First-principles data

WCl5 adsorbed on Ru(0001), with a quarter layer of O in hcp hollows (2×2), coverage 0.99 per nm², intact
functional: r2SCAN+rVV10
remark: not checked against measurements
E_ads (negative for stable adsorption): -3.75 eV